Compound & Symmetry & Functional & Result \\
\hline
LiAgIn$_2$S$_4$ (lithium silver indium sulfide) & I$\bar{4}$ & DFT-HSE06 & theoretical smallest valence-to-conduction band separation at the same k-point 2.40 eV \\
BeSiP$_2$ & C222 & DFT-r2SCAN & theoretical smallest valence-to-conduction band separation at the same k-point 1.41 eV \\
LiMg$_2$NTe & P4/mmm & DFT-HSE06 & theoretical smallest valence-to-conduction band separation at the same k-point 1.95 eV; theoretical energy gap including spin-orbit interaction 1.80 eV \\
Ti$_2$Ta$_2$O$_9$ (titanium tantalum oxide) & C2/m & DFT-HSE06 & theoretical smallest valence-to-conduction band separation at the same k-point 3.87 eV; ρ 6.08 g/cm3; formation energy ΔE$_{cp}$ relative to the most competing phases 11 meV per atom \\
MgZnIn$_4$Ge$_2$N$_8$ & Pm & r²SCANh & theoretical smallest valence-to-conduction band separation at the same k-point 1.85 eV; ρ 6.26 g/cm3 \\
K2In2TeS3 & C2/c & DFT-HSE06 & theoretical smallest valence-to-conduction band separation at the same k-point 2.59 eV \\
Cs$_4$MgSb$_2$ (cesium magnesium antimonide) & R$\bar{3}$m & DFT-HSE06 & theoretical smallest valence-to-conduction band separation at the same k-point 1.42 eV; theoretical energy gap including spin-orbit interaction 1.13 eV \\
CuSc$_2$PS$_2$ & R3m & DFT-HSE06 & theoretical smallest valence-to-conduction band separation at the same k-point 1.96 eV \\